DFT results

1. amorphous indium zinc oxide with an atomic In:Zn ratio of 1:3, Zn atom (bonded to 4 O; 3.59 Å from the defect) at an O vacancy holding one H (charge -1; as H on metal; the missing O was bonded to 1 In and 3 Zn; nearest metals Zn at 1.5 Å, Zn at 1.8 Å, In at 2.0 Å, Zn at 2.5 Å and Zn at 3.1 Å): r²SCAN (remark: such values missed their lab check; a learned potential made the glass; it may ionize in a larger cell; metals trap two of the electrons, and in HSE06 such forms are almost never as stable as charge +1) ⁶⁷Zn quadrupole coupling C_Q (eQV_zz/h) 24.3 MHz, quadrupole asymmetry parameter η 0.70
2. (101) surface of α-cristobalite SiO2 with a single-silanol density of 4.9 nm⁻², etch step (*O)2SiF2 + CHF3(g) → (*O)SiF3 + *OCHF2 (CHF3 breaking the Si-O back bond; once the site has reacted with 1 HF), 1.63 nm² slab model: HSE06-D3(BJ)//r²SCAN+rVV10 calculated band gap of the thin slab before the reaction step, including surface states 7.72 eV, E_HOMO − E_vac of the slab before reaction -9.16 eV, lowest unoccupied level of the slab relative to the vacuum level before reaction -1.44 eV, calculated electronic gap of the thin slab model at the TS geometry, counting surface states 3.73 eV, calculated E_gap (thin slab, incl. surface states, products adsorbed) 7.71 eV
3. monoclinic HfO2 in P21/c, Li on Hf's site, charge -3: HSE (remark: rough, as an atom is too loosely held to be harmonic) radial force constant of the shortest Li–O pair 1.5 eV/Å², radial Li–O force constant kr (2nd closest neighbouring O atom) 0.5 eV/Å², Li–O stretching force constant for the 3rd nearest O atom -0.5 eV/Å², k_stretch(Li–O) for the 4th nearest O -1.1 eV/Å², k_stretch(Li–O) for the 5th nearest O -1.1 eV/Å², k_stretch(Li–O) for the 6th nearest O -1.0 eV/Å²
4. amorphous gallium zinc oxide with an atomic Ga:Zn ratio of 1:1, Ga atom (bonded to 4 O; 3.92 Å from the defect) at an O vacancy holding one H (charge -1; as H on metal; the missing O was bonded to 2 Ga and 2 Zn; nearest metals Zn at 1.9 Å, Ga at 2.1 Å, Ga at 2.1 Å, Zn at 2.2 Å and Zn at 3.2 Å): r²SCAN (remark: not checked against measurements; a learned potential made the glass; metals trap two of the electrons, and in HSE06 such forms are almost never as stable as charge +1; without the cell's charged background, about 0.2 eV higher per unit of positive charge; with the core hole its sign may differ) initial-state Ga 1s core-level shift (CLS) from the mean Ga binding energy in the defect-free film -0.37 eV, ΔEB(Ga 1s, initial state) with respect to the same site in the defect-free cell -0.05 eV
5. Si(111) with 100% of its topmost atoms present as Si–H (one H each), band of the antisymmetric C-H stretch of CH3 bonded to Si (6 modes per cell) at the reacting site after the step Si-H* + SiMe3(NMe2) → Si-SiMe3* + HNMe2, A_cell = 1.2 nm²: r²SCAN+rVV10 (remark: the product may have lower forms) intensity-weighted mean harmonic frequency 3096 cm⁻¹, ν_anh (Morse estimate) 2967 cm⁻¹, ν̃_harm with H replaced by ²H 2289 cm⁻¹
6. gas-phase reaction Si(NHiPr)(NMe2)3 → SiH(NMe2)3 + HN=CMe2: PBE0-D3(BJ) (remark: not checked against measurements) one-step enthalpic barrier at 298 K 294.8 kJ/mol, ΔS^‡ for one step at 298 K, 1 bar -15 J/(mol K)
7. gas-phase EI fragmentation IrCl2 + e⁻ → [IrCl]⁺ + Cl + 2e⁻: PBE0-D3(BJ)//ωB97X-D3(BJ) (remark: not checked against measurements) thermochemical threshold at 0 K 12.98 eV
8. polar Pca2₁ phase of Hf0.5Zr0.5O2 with 6.25 cat.% Lu and compensating vacancies on 1.56% of O sites, fully relaxed, one Hf15Zr15Lu2O63 SQS, uniform shift-across (SA) switching path through Pbcm, O passing through the cation planes: GGA-PBEsol (remark: the same calculation in r2SCAN+rVV10 missed its lab check; real films switch at far lower fields) Ec (intrinsic, max. path slope, forward) 17.7 MV/cm, intrinsic coercive field from the maximum slope of the switching path, backward 16.5 MV/cm
9. Mo(110) (clean surface), C atom (in C6H5S; bonded to 2 C and S, and to Mo of the surface) of reacted PhSH (split into C6H5S (on Mo) and H (on Mo)), at a coverage of 0.89/nm²: r²SCAN ΔSCF on r²SCAN+rVV10 geometries (remark: not checked against measurements; other products may be lower) core-level C 1s binding-energy shift (relative to C bonded to 2 C and S in gaseous PhSH, after adding the adsorbate-free surface's work function) -2.01 eV, initial-state part of the C 1s shift (relative to C bonded to 2 C and S in gaseous PhSH, after adding the adsorbate-free surface's work function) 1.10 eV, final-state (screening) part of the C 1s shift (relative to C bonded to 2 C and S in gaseous PhSH, after adding the adsorbate-free surface's work function) -3.11 eV
10. amorphous In-Zn oxide (In:Zn = 2:1), O atom (neighbours In at 2.11 Å (which has 4 O), In at 2.16 Å (6 O), In at 2.17 Å (5 O), In at 2.33 Å (6 O); 2.71 Å from the defect) at interstitial H (charge -1; as H on metal; nearest metals In at 1.8 Å, In at 2.1 Å, In at 2.7 Å, Zn at 3.1 Å and Zn at 3.4 Å): HSE06 on r²SCAN geometries (remark: such values missed their lab check; a learned potential made the glass; usually not the lowest form at this charge) ¹⁷O quadrupolar coupling constant C_Q 2.27 MHz, quadrupole asymmetry parameter η 0.47
11. polar orthorhombic (Pca21) Hf0.5Zr0.5O2 with Gd on 6.25% of the cation sites and compensating vacancies on 1.56% of the O sites, (111) film at -1% biaxial strain, one quasi-random Hf15Zr15Gd2O63 cell, single domain, axis 1 the long one and 3 along the polarization as counted from fluorite: GGA-PBEsol (remark: not checked against measurements) stiffness coefficient C11 378 GPa, stiffness coefficient C22 375 GPa, stiffness coefficient C33 368 GPa, stiffness coefficient C23 130 GPa, stiffness coefficient C13 127 GPa, stiffness coefficient C12 159 GPa
12. Si0.5Ge0.5(100)-(2×1):F (one F per dimer atom), etch step (*GeF)(*Si)2SiF + HF(g) → (*GeF)(*Si)SiF2 + *SiH (HF breaking the Si-Si back bond), target Si bound before the step to F at 1.60 Å, Ge at 2.47 Å and two Si neighbours at 2.35 and 2.36 Å, 2.36 Å bond severed, in-plane cell area 1.22 nm²: HSE06-D3(BJ)//r²SCAN+rVV10 with a ωB97M-V cluster correction (remark: r2SCAN+rVV10 missed its lab check on barriers; one random arrangement of the alloy) activation barrier relative to the adsorbed reactants 1.79 eV, ETS (relative to separated reactants) 1.28 eV, Ea (reverse) 2.19 eV
13. diamond-cubic germanium in Fd-3m, no. 227, monovacancy (V(Ge)), most stable configuration of each charge state: r²SCAN (remark: the spin is unsure) isotropic elastic dipole in charge state -1 with the Fermi level at the VBM (positive for lattice expansion) -7.3 eV
14. pristine monoclinic ZrO2(-111), O atom (bonded to C, and to Zr of the surface) of intact adsorbed acetic acid, at a coverage of 0.75/nm²: r²SCAN ΔSCF on r²SCAN+rVV10 geometries (remark: its lab check passed, but had no case like this; at best metastable, as a reacted form is lower) O 1s core ionization energy (relative to the vacuum level of the surface with no adsorbate, calibrated using one experimental peak) 536.33 eV, EB(O 1s) − EB(substrate O 1s) 1.18 eV, O 1s initial-state shift vs. the substrate line 0.09 eV, O 1s final-state shift vs. the substrate line 1.09 eV
15. 4H-carborundum, substitutional Pb on the C site (Pb(C)), 4H structure, uncharged defect at the h site of the C sublattice, mean over all directions: PBEsol (partly with r²SCAN force constants) + T-matrix and Boltzmann transport (remark: the same calculation in r2SCAN missed its lab check; from a small supercell, whose images affect the defect strongly) defect concentration giving ΔκL/κL,0 = −10% at room temperature 1.5e+18 cm^-3, defect concentration giving ΔκL/κL,0 = −50% at room temperature 2.7e+19 cm^-3
16. amorphous In-Ga-Zn oxide (In:Ga:Zn = 2:2:1), O atom (bonded to 2 In and 2 Zn; 3.12 Å from the defect) at interstitial H (charge +1; as a hydroxyl; nearest metals Zn at 2.3 Å, In at 2.5 Å, Zn at 2.6 Å, In at 2.6 Å and In at 2.8 Å): r²SCAN (remark: such values missed their lab check; a learned potential made the glass) ¹⁷O quadrupolar coupling constant C_Q 1.52 MHz, quadrupole asymmetry parameter η 0.60
17. Ti on In's site with added H near the interface of amorphous Al2O3 on amorphous In3GaZn2O8, 2.3 Å into the amorphous In3GaZn2O8 from interface 1: HISS (remark: one site in one model; shallow levels aren't counted) stable charge state q for any EF in the a-In3GaZn2O8 gap 2 e
18. amorphous InGaZnO4 of low density (4.75 g/cm³), In atom (bonded to 5 O at 2.08 to 2.18 Å), defect-free, quenched sample 5: HSE06 on r²SCAN geometries (remark: such values missed their lab check, which had only other elements; a learned potential made the glass) ¹¹⁵In NMR quadrupolar coupling parameter C_Q -221 MHz
19. w-Al0.75Sc0.25N with 12.5% O on the anion sublattice and 4.17% compensating vacancies on the cation sublattice, zero pressure, single Al34Sc12N42O6 SQS realization, uniform (no nucleation or domain walls) switching through the layered hexagonal structure: r²SCAN spontaneous polarization Ps (half the switched charge along c) 106.9 μC/cm2
20. clean (11-20)-oriented AlN surface, reaction Ga (adatom) + Al (top layer) → Ga (top layer) + Al (adatom) (an adatom's exchange into the top layer), lateral cell area of 1.07 nm²: rev-vdW-DF2//r²SCAN+rVV10 (remark: not checked against measurements) activation energy 2.70 eV, energy barrier of the reverse step 0.89 eV
21. 6-layer stack of InSe in AbbA BccB CaaC AbbA BccB CaaC stacking, atomic planes listed from the bottom, A/B/C for anions and a/b/c for cations: optB86b-vdW (remark: not checked against measurements) valence band edge referenced to the upper vacuum level -5.544 eV, E_CBM − E_vac (top side) -5.000 eV
22. gaseous GeMe3(NSi2H6)⁺, doublet, cation of: (disilylamino)trimethylgermane: ωB97X-D3(BJ) zero-point energy EZP 4.557 eV
23. β-Si3N4(0001) with 6.0 NH2 and 6.0 NH per nm², band of the N-H stretch of weakly hydrogen-bonded NH bonded to two Si (one mode per cell) at the reacting site before the step N-H* + SiMe2(NMe2)2 → N-SiMe2(NMe2)* + HNMe2, 1.5 nm² cell: r²SCAN+rVV10 (remark: such values missed their lab check in r2SCAN+rVV10; rough for a hydrogen-bonded group) ν_anh (Morse estimate) 3222 cm⁻¹
24. As dangling bond (backed by one Al, one Ga and one In) with added H near the interface of Al2O3 on As-terminated In0.5Ga0.5As(001), 1.1 Å beneath the top (001) surface of In0.5Ga0.5As, As-terminated, in contact with Al2O3, interface 1: HSE (remark: one site in one model; a lower structure may be missing; not checked against measurements) reaction energy ΔE of passivation by atom exchange with H2 molecules, for a Fermi level in the middle of the In0.5Ga0.5As band gap (ΔE < 0 if exothermic) -0.24 eV